Calculated properties

According to r2SCAN+rVV10, monoclinic potassium uranium neptunium telluride (K<sub>2</sub>UNp<sub>2</sub>Te<sub>6</sub>) (C2/m) has a nearest neighbours (U–Te) of 3.08 Å, a nearest neighbours (Np–Te) of 3.13 Å and a nearest neighbours (K–Te) of 3.49 Å.

At the r2SCAN+rVV10 level, Ca2BiSb2 (Immm) shows a nearest neighbours (Sb–Sb) of 3.08 Å, a nearest neighbours (Bi–Sb) of 3.18 Å and a nearest neighbours (Ca–Sb) of 3.31 Å.

At the r²SCAN level, tetragonal uranium tin nitride (USnN) (P4/nmm) shows a nearest neighbours (U–N) of 2.27 Å and a nearest neighbours (Sn–Sn) of 3.08 Å.

At the r²SCAN level, hexagonal Hf<sub>2</sub>Co<sub>3</sub>Ga intermetallic (P6<sub>3</sub>/mmc) shows a nearest neighbours (Co–Co) of 2.36 Å, a nearest neighbours (Co–Ga) of 2.52 Å and a nearest neighbours (Hf–Co) of 2.87 Å.

At the r²SCAN level, tetragonal YSc<sub>14</sub>Zr intermetallic (P4/mmm) shows a nearest neighbours (Sc–Zr) of 3.21 Å, a nearest neighbours (Sc–Sc) of 3.22 Å and a nearest neighbours (Y–Sc) of 3.29 Å.

At the r²SCAN level, Heusler DyPd₂Sn shows a nearest neighbours (Dy–Pd) of 2.92 Å and a nearest neighbours (Pd–Sn) of 2.92 Å.

At the r²SCAN level, orthorhombic tungsten manganese arsenide (WMnAs<sub>2</sub>) (Pmn2<sub>1</sub>) shows a nearest neighbours (Mn–As) of 2.48 Å and a nearest neighbours (W–As) of 2.48 Å.

According to r²SCAN, tetragonal CoGe<sub>2</sub>IrLi<sub>2</sub>Ti<sub>2</sub> (P-4m2) has a nearest neighbours (Co–Ge) of 2.52 Å, a nearest neighbours (Li–Ge) of 2.52 Å, a nearest neighbours (Li–Ti) of 2.53 Å and a nearest neighbours (Ti–Ir) of 2.60 Å.

At the r²SCAN level, orthorhombic Sr<sub>2</sub>Rh<sub>2</sub>Zn intermetallic (Immm) shows a nearest neighbours (Rh–Zn) of 2.56 Å and a nearest neighbours (Sr–Rh) of 3.12 Å.

According to r²SCAN, tetragonal tantalum niobium boride (Ta<sub>2</sub>NbB<sub>2</sub>) (P4/mbm) has a nearest neighbours (B–B) of 1.87 Å, a nearest neighbours (Ta–B) of 2.45 Å and a nearest neighbours (Nb–B) of 2.52 Å.

According to r²SCAN, Sr2GeS8O28 (P21/c) has a nearest neighbours (S–O) of 1.42 Å, a nearest neighbours (Ge–O) of 1.86 Å and a nearest neighbours (Sr–O) of 2.53 Å.

According to r²SCAN, orthorhombic scandium niobium germanide (Sc<sub>2</sub>Nb<sub>3</sub>Ge<sub>4</sub>) (Pnma) has a nearest neighbours (Ge–Ge) of 2.56 Å, a nearest neighbours (Nb–Ge) of 2.60 Å and a nearest neighbours (Sc–Ge) of 2.76 Å.

At the r²SCAN level, orthorhombic NbCrNi<sub>6</sub> intermetallic (Pmm2) shows a nearest neighbours (Ni–Ni) of 2.43 Å, a nearest neighbours (Cr–Ni) of 2.50 Å and a nearest neighbours (Nb–Ni) of 2.52 Å.

According to r²SCAN, La3NiAl3Ge2 (P-62m) has a nearest neighbours (Ni–Al) of 2.70 Å, a nearest neighbours (La–Ni) of 2.92 Å and a nearest neighbours (Al–Ge) of 2.94 Å.

At the r²SCAN level, tetragonal YPd<sub>9</sub>Al<sub>2</sub> intermetallic (P4/mmm) shows a nearest neighbours (Pd–Pd) of 2.70 Å, a nearest neighbours (Pd–Al) of 2.71 Å and a nearest neighbours (Y–Pd) of 2.83 Å.

According to r²SCAN, orthorhombic rubidium iron titanium sulfide (RbFeTiS<sub>3</sub>) (Cmcm) has a nearest neighbours (Fe–S) of 2.25 Å, a nearest neighbours (Ti–S) of 2.51 Å and a nearest neighbours (Rb–S) of 3.29 Å.

At the r2SCAN+rVV10 level, rhombohedral rubidium bismuth indium iodide (RbBiIn<sub>2</sub>I<sub>6</sub>) (R3) shows a nearest neighbours (Bi–I) of 3.05 Å, a nearest neighbours (In–I) of 3.30 Å and a nearest neighbours (Rb–I) of 3.63 Å.

According to r²SCAN, rhombohedral Pu<sub>2</sub>Rh<sub>3</sub>Al intermetallic (R-3m) has a nearest neighbours (Rh–Al) of 2.51 Å and a nearest neighbours (Pu–Pu) of 2.85 Å.

According to r2SCAN+rVV10, orthorhombic thallium barium dysprosium sulfide (TlBa<sub>2</sub>DyS<sub>5</sub>) (Cmc2<sub>1</sub>) has a nearest neighbours (Tl–S) of 2.45 Å, a nearest neighbours (Dy–S) of 2.64 Å and a nearest neighbours (Ba–S) of 3.13 Å.

According to r2SCAN+rVV10, tetragonal barium copper telluride (BaCuTe<sub>2</sub>) (I-4m2) has a nearest neighbours (Cu–Te) of 2.57 Å and a nearest neighbours (Ba–Te) of 3.60 Å.

At the r²SCAN level, HfAs2 (P4/nmm) shows a nearest neighbours (As–As) of 2.65 Å and a nearest neighbours (Hf–As) of 2.80 Å.

At the r²SCAN level, cubic MnCuAuZn intermetallic (F-43m) shows a nearest neighbours (Cu–Zn) of 2.66 Å, a nearest neighbours (Mn–Au) of 2.66 Å and a nearest neighbours (Mn–Cu) of 2.66 Å.

At the r²SCAN level, Sc3Ni3Zn (Cmcm) shows a nearest neighbours (Ni–Ni) of 2.33 Å, a nearest neighbours (Ni–Zn) of 2.45 Å and a nearest neighbours (Sc–Ni) of 2.58 Å.

At the r²SCAN level, monoclinic C<sub>4</sub>Mn<sub>17</sub>Si<sub>2</sub> (P2<sub>1</sub>/m) shows a nearest neighbours (Mn–C) of 1.97 Å, a nearest neighbours (Mn–Si) of 2.32 Å and a nearest neighbours (Mn–Mn) of 2.39 Å.